Computed values

sapphire (Al₂O₃), F-F pair (F_O–F_O), defect charge of 0 by r²SCAN (remark: such values missed their lab check) -> ΔEB(O 1s) w.r.t. perfect bulk (initial-state approx., 1 atom, 2.5 Å from defect center) -0.65 eV, initial-state O 1s core-level binding energy shift relative to the pristine crystal, averaged over 2 atoms at 3.6 Å from the defect center (lower value of 2 inequivalent site types at that distance) -0.14 eV, mean O 1s BE shift vs. defect-free bulk in the initial-state approximation (2 atoms 3.6 Å from the defect centre, higher-valued of 2 groups at this distance) 0.06 eV, initial-state contribution to the O 1s XPS binding-energy shift from the pristine crystal, averaged over 2 atoms 3.7 Å from the defect centre -0.04 eV, ΔEB(O 1s) w.r.t. perfect bulk (initial-state approx., 1 atom, 4.2 Å from defect center) -0.17 eV, ΔEB(O 1s) w.r.t. perfect bulk (initial-state approx., 1 atom, 4.3 Å from defect center) -0.17 eV
quartz (SiO₂) (No. 154), Ge-F pair (Ge_Si–F_O), defect charge of -1 by r²SCAN (remark: such values missed their lab check) -> initial-state O 1s core-level binding-energy shift relative to the perfect crystal (single atom 3.4 Å from the defect center, lower value of the 2 inequivalent sites at that distance) -0.82 eV, initial-state O 1s core-level binding energy shift relative to the pristine crystal for an atom 3.4 Å from the defect center (higher value of 2 inequivalent site types at that distance) -0.75 eV, ΔEB(O 1s) w.r.t. perfect bulk (initial-state approx., 1 atom, 3.5 Å from defect center) -0.90 eV, ΔEB(O 1s) w.r.t. perfect bulk (initial-state approx., 1 atom, 4.1 Å from defect center) -0.75 eV
ordered Hf₀.₅Zr₀.₅O₂ (No. 7), Y-on-Hf substitution, polar orthorhombic, layer-by-layer Hf/Zr ordering on (001), defect charge -1 by r²SCAN (remark: such values missed their lab check) -> initial-state O 1s core-level binding-energy shift relative to the perfect crystal (single atom 2.2 Å from the defect center, lower value of the 2 inequivalent sites at that distance) -0.45 eV, initial-state O 1s core-level binding energy shift relative to the pristine crystal for an atom 2.2 Å from the defect center (higher value of 2 inequivalent site types at that distance) -0.37 eV, initial-state O 1s BE shift vs. pristine bulk (2-atom average, 2.3 Å from defect center, 3rd highest value of 3 site types there) -0.39 eV, initial-state O 1s BE shift vs. pristine bulk (2-atom average, 2.3 Å from defect center, 2nd highest value of 3 site types there) -0.34 eV, initial-state O 1s ΔBE referenced to the defect-free host (1 atom, distance to defect center 2.3 Å, algebraic maximum over 3 nonequivalent sites at that distance) -0.26 eV, ΔEB(O 1s) w.r.t. perfect bulk (initial-state approx., 1 atom, 3.2 Å from defect center) -0.09 eV
monoclinic HfO2 (P21/c), C on O's site next to Zr on Hf's site, charge -2, on the O site with 4 Hf at 2.14 to 2.25 Å by r²SCAN (remark: such values missed their lab check) -> initial-state O 1s core-level binding energy shift relative to the pristine crystal for an atom 3.2 Å from the defect center (higher value of 2 inequivalent site types at that distance) -0.48 eV, ΔEB(O 1s) w.r.t. perfect bulk (initial-state approx., 1 atom, 3.4 Å from defect center) -0.49 eV, ΔEB(O 1s) w.r.t. perfect bulk (initial-state approx., 1 atom, 3.5 Å from defect center) -0.43 eV, ΔEB(O 1s) w.r.t. perfect bulk (initial-state approx., 1 atom, 3.9 Å from defect center) -0.38 eV, ΔEB(O 1s) w.r.t. perfect bulk (initial-state approx., 1 atom, 4.6 Å from defect center) -0.60 eV